Relaxed structures from a DFT study of O on C's site at the Si core of the basal 90° Shockley partial in SiC (P63mc)

They can include metastable forms and reference structures, such as a clean host or a free molecule. Learned potentials proposed many of the starting structures, and made any amorphous part.

The defect in the dipole's cell (C447OSi448, charge -2), relaxed in r2SCAN:
896
Lattice="19.5304 -20.1947 -1.4829 17.7455 20.1947 1.5496 0 0 12.3107" pbc="T T T"
C 7.013 -2.983 -0.083
Si 5.335 -2.255 -0.096
C 19.115 -17.968 0
Si 20.906 -17.344 -0.013
C 15.697 -15.423 0.019
C 20.991 -15.448 0.004
Si 17.465 -14.802 0.014
Si 22.78 -14.823 0.004
C 17.503 -12.906 0.025
C 22.819 -12.917 0.024
Si 15.737 -12.28 0.029
Si 21.044 -12.282 0.025
Si 26.391 -12.304 0.043
C 10.428 -10.424 0.03
C 15.737 -10.397 0.038
C 21.054 -10.386 0.038
C 26.4 -10.387 0.046
Si 13.962 -9.785 0.04
Si 19.273 -9.758 0.041
Si 24.621 -9.736 0.042
C 8.647 -7.959 0.005
C 24.616 -7.82 0.048
Si 10.419 -7.364 0.038
Si 26.401 -7.157 0.049
C 31.815 -5.311 0.045
Si 6.935 -4.858 -0.031
Si 28.176 -4.538 0.048
C 33.747 -2.809 0.029
C 28.158 -2.556 0.043
Si 31.973 -2.134 0.034
C 13.939 -7.903 0.052
C 19.249 -7.861 0.052
C 29.973 -7.813 0.053
Si 15.694 -7.261 0.057
Si 21.022 -7.225 0.051
C 10.41 -5.513 0.06
C 15.64 -5.376 0.074
C 20.964 -5.336 0.06
C 26.383 -5.239 0.051
Si 12.136 -4.823 0.079
Si 17.388 -4.727 0.071
Si 22.735 -4.683 0.056
C 12.08 -2.936 0.122
C 17.268 -2.835 0.084
C 22.609 -2.794 0.059
Si 15.475 -2.219 0.104
Si 20.785 -2.185 0.068
Si 26.2 -2.012 0.053
O 25.511 -0.389 0.051
C 15.242 -0.334 0.128
C 20.552 -0.303 0.07
Si 18.755 0.322 0.084
Si 10.318 -2.41 0.152
Si 13.421 0.279 0.183
C 9.894 -0.576 0.449
C 8.308 -0.56 1.102
Si 7.89 -2.394 1.442
C 2.939 -0.318 1.433
Si 4.762 0.293 1.377
C 4.943 2.185 1.44
Si 6.779 2.771 1.442
Si 18.249 -17.333 1.541
C 23.662 -15.468 1.539
Si 20.113 -14.81 1.547
Si 7.767 -7.359 1.538
C 7.779 -5.5 1.522
C 4.441 -2.878 1.455
Si 2.717 -2.214 1.465
Si 36.694 0.334 1.544
C 6.823 4.681 1.496
Si 10.429 10.453 1.543
C 15.801 12.311 1.537
C 21.101 12.279 1.536
Si 17.585 12.932 1.534
Si 22.872 12.881 1.536
Si 12.242 12.987 1.536
C 17.648 14.824 1.519
C 22.91 14.759 1.515
Si 14.1 15.493 1.523
Si 19.437 15.451 1.51
C 19.561 17.348 1.484
Si 17.816 17.997 1.495
C 18.336 -15.439 1.551
Si 14.839 -14.776 1.561
C 14.863 -12.891 1.568
C 20.155 -12.91 1.562
C 25.491 -12.939 1.576
Si 13.092 -12.281 1.57
Si 18.384 -12.282 1.566
Si 23.715 -12.287 1.567
C 13.088 -10.41 1.576
C 18.39 -10.392 1.577
C 23.727 -10.382 1.578
Si 11.312 -9.816 1.571
Si 16.613 -9.767 1.58
Si 21.944 -9.748 1.579
Si 27.292 -9.732 1.588
C 11.3 -7.951 1.578
C 16.586 -7.876 1.593
C 21.928 -7.844 1.588
C 27.296 -7.806 1.588
Si 13.052 -7.303 1.592
Si 18.35 -7.242 1.593
Si 23.709 -7.196 1.588
Si 29.079 -7.148 1.59
C 13.016 -5.427 1.614
C 18.29 -5.355 1.606
C 23.665 -5.298 1.593
C 29.091 -5.216 1.586
Si 9.541 -4.923 1.6
Si 14.749 -4.754 1.617
Si 20.05 -4.711 1.601
Si 25.449 -4.618 1.588
Si 30.925 -4.641 1.583
C 14.645 -2.86 1.642
C 19.922 -2.82 1.607
C 31.005 -2.751 1.575
C 25.344 -2.717 1.586
Si 18.118 -2.201 1.621
Si 23.475 -2.151 1.603
Si 34.675 -2.18 1.564
Si 29.209 -2.004 1.586
C 17.901 -0.316 1.627
C 23.186 -0.28 1.601
C 34.903 -0.289 1.559
C 29.677 -0.176 1.554
Si 21.396 0.336 1.607
Si 31.429 0.384 1.558
C 10.507 2.087 1.643
C 15.93 2.203 1.628
C 21.244 2.228 1.596
C 26.45 2.336 1.615
C 31.599 2.278 1.568
Si 12.3 2.772 1.637
Si 17.696 2.837 1.61
Si 22.997 2.858 1.591
Si 33.363 2.88 1.561
Si 28.18 3.002 1.584
C 12.235 4.676 1.595
C 17.61 4.727 1.589
C 22.923 4.746 1.576
C 28.181 4.861 1.577
Si 8.628 5.294 1.558
Si 14.019 5.335 1.591
Si 19.379 5.362 1.582
Si 24.676 5.399 1.573
Si 29.95 5.438 1.576
C 8.638 7.226 1.552
C 13.99 7.243 1.571
C 19.337 7.256 1.569
C 24.645 7.281 1.568
C 29.956 7.314 1.579
Si 12.203 7.872 1.565
Si 17.559 7.879 1.568
Si 22.874 7.88 1.567
Si 28.179 7.906 1.578
C 12.206 9.785 1.55
C 17.55 9.771 1.554
C 22.858 9.757 1.557
Si 15.777 10.411 1.551
Si 21.091 10.39 1.552
Si 26.398 10.368 1.566
C 9.556 -3.091 1.663
Si 12.864 -2.261 1.67
Si 16.095 0.309 1.655
C 12.57 -0.377 1.751
Si 10.702 0.186 1.886
Si 26.881 0.506 1.874
Si 7.492 0.207 2.751
C 5.623 -0.36 2.886
Si 6.935 -4.858 3.047
C 7.013 -2.983 2.995
Si 5.335 -2.255 2.981
Si 2.079 0.322 2.983
C 7.686 2.107 2.97
C 2.249 2.215 3.002
Si 4.059 2.829 2.988
Si 5.933 5.339 3.036
Si 22.071 15.419 3.046
C 16.905 17.363 3.039
C 19.114 -17.968 3.076
Si 20.906 -17.344 3.064
C 15.698 -15.422 3.097
C 20.99 -15.448 3.082
Si 17.466 -14.802 3.093
Si 22.78 -14.823 3.082
C 17.504 -12.906 3.104
C 22.819 -12.917 3.102
Si 15.738 -12.278 3.108
Si 21.044 -12.283 3.103
Si 26.391 -12.304 3.121
C 10.428 -10.423 3.108
C 15.737 -10.396 3.118
C 21.053 -10.387 3.115
C 26.4 -10.388 3.123
Si 13.962 -9.784 3.118
Si 19.272 -9.758 3.118
Si 24.62 -9.737 3.119
C 8.647 -7.959 3.083
C 13.939 -7.903 3.129
C 19.248 -7.862 3.129
C 24.616 -7.822 3.125
C 29.972 -7.813 3.13
Si 10.419 -7.364 3.116
Si 15.694 -7.261 3.134
Si 21.021 -7.226 3.129
Si 26.4 -7.158 3.126
C 10.41 -5.513 3.138
C 20.963 -5.337 3.137
C 31.815 -5.311 3.123
C 26.382 -5.241 3.127
Si 17.388 -4.727 3.148
Si 22.735 -4.686 3.135
Si 28.181 -4.543 3.127
C 22.606 -2.799 3.138
C 33.745 -2.809 3.106
C 28.167 -2.58 3.124
Si 20.783 -2.184 3.145
Si 26.211 -2.052 3.142
Si 31.97 -2.135 3.112
C 20.544 -0.304 3.143
C 32.265 -0.257 3.104
Si 34.046 0.348 3.098
Si 24.028 0.363 3.148
Si 28.871 0.564 3.107
C 18.596 2.216 3.148
C 34.217 2.242 3.099
C 23.858 2.254 3.132
C 29.043 2.428 3.123
Si 9.543 2.696 3.136
Si 20.354 2.848 3.136
Si 25.577 2.941 3.135
Si 30.784 2.949 3.113
C 9.528 4.631 3.115
C 14.932 4.712 3.134
C 20.272 4.736 3.121
C 25.546 4.816 3.117
C 30.827 4.827 3.113
Si 11.32 5.303 3.126
Si 16.708 5.354 3.126
Si 22.035 5.37 3.115
Si 27.303 5.448 3.117
C 11.31 7.226 3.106
C 16.669 7.253 3.109
C 21.996 7.26 3.106
C 27.295 7.317 3.116
Si 9.531 7.876 3.092
Si 14.884 7.877 3.107
Si 20.222 7.878 3.105
Si 25.521 7.895 3.109
C 9.537 9.798 3.081
C 14.882 9.775 3.092
C 20.208 9.764 3.093
C 25.51 9.763 3.103
Si 13.104 10.425 3.087
Si 18.439 10.402 3.09
Si 23.739 10.376 3.095
C 13.127 12.334 3.077
C 18.459 12.298 3.075
C 23.739 12.252 3.079
Si 20.235 12.915 3.072
Si 14.92 12.95 3.074
C 14.979 14.843 3.063
C 20.292 14.805 3.053
Si 16.78 15.468 3.056
C 15.64 -5.376 3.151
Si 12.136 -4.823 3.156
C 12.08 -2.936 3.2
C 17.269 -2.835 3.161
Si 10.318 -2.41 3.229
Si 15.476 -2.219 3.181
C 15.243 -0.333 3.206
C 25.772 -0.237 3.19
Si 18.753 0.322 3.159
C 13.239 2.172 3.187
Si 15.014 2.82 3.164
Si 13.421 0.279 3.261
C 9.895 -0.576 3.526
C 8.309 -0.56 4.179
C 4.441 -2.878 4.533
Si 7.89 -2.394 4.52
Si 2.717 -2.214 4.543
C 2.939 -0.318 4.511
Si 4.762 0.293 4.455
C 4.943 2.185 4.518
Si 6.779 2.771 4.52
Si 18.251 -17.333 4.62
C 23.662 -15.468 4.616
C 18.337 -15.439 4.629
Si 14.833 -14.783 4.638
Si 20.114 -14.81 4.625
C 14.86 -12.895 4.645
C 20.156 -12.91 4.639
Si 13.091 -12.28 4.647
Si 18.385 -12.282 4.644
Si 23.715 -12.288 4.645
Si 11.312 -9.815 4.649
Si 7.767 -7.359 4.616
C 7.779 -5.5 4.6
Si 34.673 -2.18 4.642
C 34.897 -0.289 4.636
Si 36.69 0.334 4.621
Si 31.418 0.385 4.645
C 31.604 2.278 4.65
Si 33.365 2.88 4.643
C 6.823 4.68 4.573
Si 8.628 5.294 4.636
C 8.638 7.226 4.63
C 13.99 7.243 4.648
C 19.338 7.256 4.646
C 24.642 7.292 4.649
Si 12.204 7.872 4.643
Si 17.559 7.879 4.645
Si 22.871 7.884 4.645
C 12.206 9.784 4.628
C 17.55 9.771 4.631
C 22.856 9.76 4.635
Si 15.776 10.411 4.628
Si 21.09 10.391 4.63
Si 26.397 10.369 4.643
Si 10.429 10.453 4.62
C 15.801 12.311 4.615
C 21.1 12.28 4.614
Si 17.585 12.933 4.611
Si 22.872 12.881 4.614
Si 12.242 12.987 4.614
C 17.648 14.824 4.596
C 22.91 14.759 4.593
Si 14.1 15.493 4.6
Si 19.437 15.451 4.588
C 19.561 17.348 4.562
Si 17.816 17.997 4.573
C 18.02 19.892 4.561
C 25.491 -12.939 4.653
C 13.088 -10.409 4.654
C 18.39 -10.392 4.655
C 23.727 -10.383 4.655
Si 16.613 -9.765 4.658
Si 21.942 -9.75 4.656
Si 27.292 -9.733 4.665
C 11.3 -7.95 4.656
C 16.586 -7.875 4.671
C 21.926 -7.848 4.666
C 27.296 -7.808 4.665
Si 13.052 -7.303 4.67
Si 18.35 -7.242 4.671
Si 23.706 -7.201 4.666
Si 29.079 -7.15 4.668
C 13.016 -5.427 4.691
C 18.29 -5.355 4.683
C 23.659 -5.309 4.671
C 29.092 -5.222 4.665
Si 9.541 -4.923 4.678
Si 14.749 -4.754 4.695
Si 20.05 -4.711 4.679
Si 25.441 -4.633 4.671
Si 30.925 -4.643 4.661
C 9.557 -3.091 4.74
C 14.646 -2.86 4.72
C 19.922 -2.82 4.685
C 25.332 -2.751 4.67
C 31.004 -2.751 4.654
Si 12.864 -2.261 4.747
Si 18.118 -2.2 4.698
Si 23.475 -2.146 4.676
Si 29.204 -2.012 4.657
C 17.901 -0.315 4.705
C 23.156 -0.28 4.669
C 29.653 -0.177 4.654
Si 16.096 0.309 4.733
Si 21.388 0.334 4.68
Si 26.62 0.495 4.744
C 10.507 2.087 4.721
C 15.93 2.203 4.705
C 21.235 2.229 4.675
C 26.427 2.379 4.668
Si 12.3 2.772 4.714
Si 17.696 2.837 4.687
Si 22.984 2.869 4.668
Si 28.168 2.997 4.659
C 12.235 4.676 4.673
C 17.611 4.727 4.666
C 22.917 4.757 4.657
C 28.18 4.862 4.655
Si 14.019 5.335 4.668
Si 19.38 5.362 4.659
Si 24.668 5.415 4.654
Si 29.948 5.439 4.653
C 29.956 7.316 4.657
Si 28.179 7.908 4.655
C 12.571 -0.377 4.828
Si 10.702 0.186 4.963
Si 7.492 0.207 5.829
C 5.623 -0.36 5.964
C 7.686 2.107 6.048
Si 20.906 -17.344 6.142
Si 6.935 -4.858 6.124
C 7.013 -2.983 6.073
Si 5.335 -2.255 6.059
Si 2.078 0.322 6.06
C 2.248 2.215 6.08
Si 4.059 2.829 6.066
Si 5.933 5.338 6.114
Si 20.235 12.915 6.149
C 14.979 14.843 6.141
C 20.292 14.805 6.131
Si 22.071 15.419 6.124
Si 16.779 15.468 6.133
C 16.903 17.364 6.117
C 19.114 -17.968 6.155
C 15.698 -15.422 6.174
C 20.99 -15.448 6.16
Si 17.466 -14.802 6.17
Si 22.78 -14.823 6.16
C 17.504 -12.906 6.181
C 22.819 -12.917 6.18
Si 15.738 -12.278 6.184
Si 21.044 -12.283 6.181
Si 26.391 -12.305 6.199
C 10.428 -10.422 6.186
C 15.737 -10.396 6.194
C 21.053 -10.388 6.193
C 26.4 -10.388 6.201
Si 13.962 -9.784 6.195
Si 19.272 -9.758 6.196
Si 24.62 -9.738 6.197
C 8.647 -7.959 6.161
C 13.939 -7.903 6.207
C 19.248 -7.862 6.207
C 24.615 -7.824 6.203
C 29.972 -7.815 6.208
Si 10.419 -7.364 6.194
Si 15.694 -7.261 6.212
Si 21.02 -7.227 6.207
Si 26.4 -7.161 6.205
C 10.41 -5.513 6.215
C 15.64 -5.376 6.229
C 20.962 -5.338 6.215
C 31.815 -5.311 6.201
C 26.382 -5.249 6.206
Si 12.137 -4.823 6.234
Si 17.388 -4.727 6.226
Si 22.734 -4.686 6.211
Si 28.178 -4.544 6.203
C 17.269 -2.835 6.239
C 22.605 -2.798 6.215
C 33.744 -2.808 6.184
C 28.165 -2.576 6.199
Si 20.784 -2.183 6.223
Si 31.969 -2.137 6.19
Si 26.193 -2.043 6.207
C 20.542 -0.302 6.225
C 32.258 -0.258 6.184
C 25.701 -0.231 6.209
Si 18.752 0.322 6.24
Si 34.043 0.349 6.176
Si 23.986 0.363 6.213
Si 28.723 0.517 6.191
C 18.593 2.216 6.227
C 34.221 2.242 6.178
C 23.849 2.259 6.206
C 29.006 2.387 6.192
Si 9.543 2.696 6.213
Si 15.015 2.82 6.242
Si 20.351 2.848 6.215
Si 30.759 2.925 6.188
Si 25.57 2.951 6.2
C 9.528 4.631 6.192
C 14.932 4.712 6.211
C 20.271 4.737 6.2
C 25.543 4.825 6.194
C 30.816 4.811 6.19
Si 11.32 5.303 6.203
Si 16.709 5.354 6.203
Si 22.032 5.374 6.196
Si 27.303 5.451 6.193
C 11.31 7.226 6.183
C 16.67 7.253 6.187
C 21.994 7.263 6.186
C 27.294 7.32 6.193
Si 9.531 7.876 6.169
Si 14.885 7.877 6.185
Si 20.221 7.879 6.183
Si 25.52 7.899 6.188
C 9.537 9.797 6.159
C 14.882 9.775 6.17
C 20.207 9.765 6.171
C 25.51 9.765 6.182
Si 13.104 10.425 6.165
Si 18.439 10.403 6.168
Si 23.738 10.377 6.173
C 13.127 12.334 6.154
C 18.458 12.298 6.153
C 23.739 12.253 6.157
Si 14.92 12.95 6.152
C 12.081 -2.936 6.277
Si 10.318 -2.41 6.307
Si 15.476 -2.219 6.259
C 15.244 -0.333 6.284
Si 13.421 0.279 6.338
C 13.24 2.172 6.264
C 9.895 -0.576 6.604
C 8.309 -0.56 7.257
Si 4.762 0.293 7.532
C 4.441 -2.878 7.61
Si 7.89 -2.394 7.598
Si 2.717 -2.214 7.62
C 2.939 -0.318 7.588
C 4.943 2.185 7.595
Si 6.779 2.771 7.597
C 19.561 17.348 7.639
C 18.019 19.893 7.637
Si 18.249 -17.333 7.698
C 23.662 -15.468 7.694
C 18.336 -15.439 7.707
Si 14.839 -14.776 7.715
Si 20.113 -14.81 7.703
C 14.863 -12.891 7.723
C 20.155 -12.91 7.718
C 25.491 -12.939 7.731
Si 13.092 -12.281 7.724
Si 18.384 -12.283 7.722
Si 23.715 -12.288 7.723
C 13.088 -10.41 7.732
C 18.389 -10.393 7.733
C 23.727 -10.383 7.733
Si 11.312 -9.816 7.727
Si 16.613 -9.767 7.736
Si 21.943 -9.749 7.734
Si 27.292 -9.733 7.743
C 11.3 -7.951 7.734
C 16.586 -7.876 7.749
C 21.926 -7.848 7.743
C 27.296 -7.808 7.744
Si 7.767 -7.359 7.694
Si 13.052 -7.303 7.747
Si 18.35 -7.242 7.749
Si 23.706 -7.201 7.743
Si 29.079 -7.15 7.746
C 7.779 -5.5 7.678
C 23.659 -5.309 7.748
C 29.092 -5.222 7.742
Si 25.441 -4.632 7.744
Si 30.925 -4.643 7.739
C 25.332 -2.751 7.746
C 31.005 -2.752 7.731
Si 34.673 -2.181 7.72
Si 29.204 -2.012 7.736
C 34.897 -0.289 7.712
C 29.653 -0.178 7.725
Si 36.691 0.334 7.698
Si 31.419 0.385 7.726
Si 26.622 0.496 7.673
C 31.604 2.278 7.723
C 26.426 2.381 7.732
Si 22.983 2.869 7.743
Si 33.366 2.88 7.718
Si 28.168 2.998 7.728
C 6.823 4.68 7.651
C 17.611 4.727 7.745
C 22.917 4.757 7.736
C 28.18 4.863 7.73
Si 8.628 5.294 7.714
Si 14.019 5.335 7.746
Si 19.38 5.362 7.738
Si 24.668 5.416 7.733
Si 29.948 5.439 7.729
C 8.638 7.226 7.707
C 13.991 7.243 7.726
C 19.338 7.256 7.725
C 24.642 7.293 7.728
C 29.956 7.316 7.734
Si 12.204 7.872 7.72
Si 17.559 7.879 7.723
Si 22.871 7.884 7.724
Si 28.179 7.908 7.733
C 12.206 9.784 7.705
C 17.55 9.771 7.709
C 22.856 9.76 7.713
Si 15.776 10.411 7.706
Si 21.09 10.391 7.708
Si 26.397 10.369 7.722
Si 10.429 10.452 7.698
C 15.801 12.311 7.693
C 21.1 12.28 7.691
Si 17.585 12.933 7.689
Si 22.872 12.881 7.692
Si 12.241 12.987 7.691
C 17.647 14.824 7.674
C 22.91 14.759 7.671
Si 14.099 15.493 7.678
Si 19.436 15.451 7.666
Si 17.815 17.997 7.65
C 13.016 -5.427 7.769
C 18.29 -5.355 7.761
Si 9.541 -4.923 7.756
Si 14.749 -4.754 7.773
Si 20.05 -4.711 7.757
C 9.557 -3.091 7.818
C 14.646 -2.86 7.798
C 19.922 -2.82 7.763
Si 12.864 -2.261 7.825
Si 18.118 -2.2 7.777
Si 23.475 -2.146 7.751
C 17.901 -0.315 7.785
C 23.156 -0.28 7.759
Si 16.096 0.309 7.811
Si 21.388 0.334 7.764
C 10.507 2.087 7.799
C 15.93 2.203 7.784
C 21.235 2.229 7.755
Si 12.3 2.772 7.792
Si 17.696 2.837 7.766
C 12.235 4.676 7.751
C 12.571 -0.377 7.906
Si 10.702 0.186 8.041
Si 7.492 0.207 8.906
C 5.623 -0.36 9.041
Si 5.335 -2.255 9.136
Si 2.079 0.322 9.138
C 7.686 2.107 9.126
Si 4.059 2.829 9.144
C 19.115 -17.968 9.232
Si 20.906 -17.344 9.22
C 20.991 -15.448 9.237
Si 17.465 -14.802 9.249
Si 22.78 -14.823 9.237
C 8.647 -7.959 9.239
Si 6.935 -4.858 9.202
C 7.013 -2.983 9.15
C 25.772 -0.237 9.231
C 2.249 2.215 9.158
Si 5.933 5.338 9.192
Si 9.531 7.876 9.247
C 9.537 9.797 9.237
C 14.882 9.775 9.247
C 20.208 9.764 9.249
Si 13.104 10.425 9.243
Si 18.439 10.402 9.245
C 13.127 12.333 9.232
C 18.459 12.298 9.23
C 23.739 12.253 9.235
Si 20.235 12.915 9.227
Si 14.92 12.95 9.23
C 14.979 14.843 9.218
C 20.292 14.805 9.208
Si 22.071 15.419 9.202
Si 16.779 15.468 9.211
C 16.903 17.364 9.194
C 15.697 -15.423 9.253
C 17.503 -12.906 9.259
C 22.819 -12.917 9.258
Si 15.737 -12.28 9.264
Si 21.044 -12.283 9.259
Si 26.391 -12.304 9.277
C 10.428 -10.424 9.264
C 15.737 -10.397 9.274
C 21.054 -10.387 9.271
C 26.4 -10.388 9.279
Si 13.962 -9.785 9.273
Si 19.272 -9.758 9.274
Si 24.62 -9.737 9.275
C 13.939 -7.903 9.285
C 19.249 -7.862 9.285
C 24.616 -7.822 9.281
C 29.972 -7.813 9.287
Si 10.419 -7.364 9.271
Si 15.694 -7.261 9.29
Si 21.021 -7.226 9.284
Si 26.4 -7.158 9.283
C 10.41 -5.513 9.293
C 15.64 -5.376 9.307
C 20.963 -5.337 9.293
C 31.815 -5.311 9.278
C 26.382 -5.241 9.286
Si 12.136 -4.823 9.312
Si 17.388 -4.727 9.304
Si 22.734 -4.686 9.288
Si 28.181 -4.544 9.28
C 17.269 -2.835 9.317
C 22.605 -2.799 9.291
C 33.745 -2.809 9.262
C 28.167 -2.58 9.275
Si 15.476 -2.219 9.337
Si 20.783 -2.184 9.301
Si 26.211 -2.052 9.272
Si 31.97 -2.135 9.267
C 20.543 -0.304 9.307
C 32.266 -0.257 9.264
Si 18.752 0.322 9.32
Si 34.046 0.348 9.255
Si 24.028 0.363 9.278
Si 28.867 0.564 9.272
C 13.239 2.172 9.342
C 18.596 2.216 9.307
C 34.217 2.242 9.257
C 23.858 2.255 9.28
C 29.043 2.428 9.261
Si 9.543 2.696 9.291
Si 15.014 2.82 9.32
Si 20.354 2.848 9.293
Si 25.575 2.945 9.264
Si 30.784 2.948 9.261
C 9.528 4.631 9.27
C 14.932 4.712 9.289
C 20.272 4.736 9.28
C 25.545 4.819 9.271
C 30.827 4.827 9.267
Si 11.32 5.302 9.281
Si 16.708 5.354 9.281
Si 22.035 5.371 9.276
Si 27.303 5.449 9.268
C 11.31 7.226 9.261
C 16.669 7.253 9.264
C 21.996 7.26 9.266
C 27.295 7.317 9.271
Si 14.884 7.877 9.262
Si 20.222 7.878 9.262
Si 25.521 7.896 9.268
C 25.51 9.763 9.261
Si 23.739 10.376 9.251
C 12.08 -2.936 9.355
Si 10.318 -2.41 9.385
C 15.243 -0.333 9.362
Si 13.421 0.279 9.416
C 9.895 -0.576 9.682
C 8.308 -0.56 10.335
Si 26.885 0.518 10.532
Si 4.762 0.293 10.61
C 4.441 -2.878 10.688
Si 7.89 -2.394 10.675
Si 2.717 -2.214 10.698
C 2.939 -0.318 10.665
C 4.943 2.185 10.673
Si 6.779 2.771 10.675
C 6.823 4.68 10.728
C 22.91 14.759 10.748
Si 19.437 15.451 10.743
C 19.561 17.348 10.717
Si 17.816 17.997 10.728
C 18.02 19.892 10.714
Si 18.251 -17.332 10.775
C 23.662 -15.468 10.772
C 18.337 -15.439 10.784
Si 14.828 -14.789 10.793
Si 20.114 -14.81 10.78
C 14.857 -12.899 10.8
C 20.156 -12.91 10.795
C 25.491 -12.939 10.809
Si 13.09 -12.281 10.802
Si 18.385 -12.282 10.799
Si 23.715 -12.287 10.801
C 13.088 -10.41 10.809
C 18.39 -10.392 10.811
C 23.727 -10.383 10.811
Si 11.312 -9.816 10.805
Si 16.613 -9.766 10.814
Si 21.944 -9.748 10.812
Si 27.292 -9.732 10.821
C 11.3 -7.951 10.811
C 16.586 -7.875 10.826
C 21.929 -7.844 10.821
C 27.296 -7.806 10.822
Si 7.767 -7.359 10.771
Si 13.052 -7.303 10.825
Si 18.35 -7.242 10.826
Si 23.709 -7.196 10.821
Si 29.079 -7.148 10.824
C 7.779 -5.5 10.755
C 13.016 -5.427 10.847
C 18.29 -5.355 10.839
C 23.665 -5.298 10.826
C 29.091 -5.217 10.822
Si 9.541 -4.923 10.833
Si 20.05 -4.711 10.834
Si 25.449 -4.618 10.826
Si 30.926 -4.642 10.817
C 19.922 -2.82 10.841
C 31.006 -2.752 10.81
C 25.345 -2.716 10.831
Si 23.475 -2.151 10.824
Si 34.675 -2.18 10.797
Si 29.211 -2.005 10.806
C 23.185 -0.28 10.827
C 34.903 -0.289 10.789
C 29.679 -0.178 10.823
Si 21.395 0.336 10.837
Si 36.694 0.334 10.775
Si 31.429 0.384 10.811
C 21.244 2.228 10.833
C 26.449 2.343 10.782
C 31.599 2.278 10.804
Si 17.696 2.837 10.844
Si 22.997 2.858 10.821
Si 33.363 2.88 10.799
Si 28.18 3.004 10.802
C 12.235 4.676 10.828
C 17.61 4.727 10.823
C 22.923 4.746 10.817
C 28.182 4.862 10.808
Si 8.628 5.294 10.791
Si 14.019 5.335 10.824
Si 19.379 5.362 10.816
Si 24.676 5.399 10.816
Si 29.95 5.438 10.807
C 8.638 7.226 10.785
C 13.99 7.243 10.804
C 19.337 7.256 10.802
C 24.645 7.281 10.809
C 29.956 7.315 10.812
Si 12.203 7.872 10.798
Si 17.559 7.879 10.801
Si 22.874 7.88 10.803
Si 28.179 7.906 10.811
C 12.206 9.784 10.783
C 17.55 9.771 10.787
C 22.858 9.757 10.791
Si 15.776 10.411 10.784
Si 21.091 10.39 10.785
Si 26.398 10.369 10.799
Si 10.429 10.453 10.776
C 15.801 12.311 10.77
C 21.101 12.279 10.769
Si 17.585 12.932 10.767
Si 22.872 12.881 10.769
Si 12.242 12.987 10.769
C 17.648 14.824 10.752
Si 14.1 15.493 10.756
Si 14.749 -4.754 10.85
C 9.556 -3.091 10.895
C 14.645 -2.86 10.875
Si 12.864 -2.261 10.903
Si 18.118 -2.201 10.855
C 17.901 -0.316 10.863
Si 16.096 0.309 10.889
C 10.507 2.087 10.876
C 15.93 2.203 10.862
Si 12.3 2.772 10.87
C 12.57 -0.377 10.984
Si 10.702 0.186 11.119
Si 7.492 0.207 11.984
C 5.623 -0.36 12.119
Si 2.079 0.322 12.216
C 7.686 2.107 12.203
C 2.249 2.215 12.235
Si 4.059 2.829 12.221
C 32.283 -0.258 12.34
Si 34.056 0.348 12.332
Si 28.682 0.461 12.343
C 34.221 2.242 12.333
C 28.979 2.355 12.347
Si 30.745 2.908 12.343
C 9.528 4.631 12.348
C 30.807 4.8 12.345
Si 5.933 5.339 12.269
Si 27.305 5.442 12.349
C 11.31 7.226 12.339
C 16.669 7.253 12.342
C 21.995 7.258 12.341
C 27.294 7.312 12.349
Si 9.531 7.876 12.325
Si 14.884 7.877 12.34
Si 20.222 7.877 12.339
Si 25.522 7.896 12.344
C 9.537 9.798 12.314
C 14.882 9.775 12.325
C 20.208 9.763 12.326
C 25.511 9.763 12.338
Si 13.104 10.425 12.321
Si 18.44 10.402 12.323
Si 23.74 10.375 12.328
C 13.127 12.334 12.31
C 18.459 12.298 12.308
C 23.739 12.252 12.313
Si 20.235 12.915 12.305
Si 14.92 12.95 12.307
C 14.979 14.843 12.296
C 20.292 14.805 12.286
Si 22.071 15.419 12.279
Si 16.78 15.468 12.289
C 16.905 17.363 12.272
Si 23.985 0.341 12.367
C 13.239 2.172 12.42
C 18.597 2.215 12.383
C 23.883 2.221 12.362
Si 9.543 2.696 12.369
Si 15.014 2.82 12.398
Si 20.355 2.848 12.37
Si 25.617 2.883 12.355
C 14.932 4.712 12.367
C 20.272 4.735 12.356
C 25.558 4.777 12.35
Si 11.32 5.303 12.359
Si 16.708 5.354 12.359
Si 22.035 5.369 12.351
C 18.02 19.892 13.793
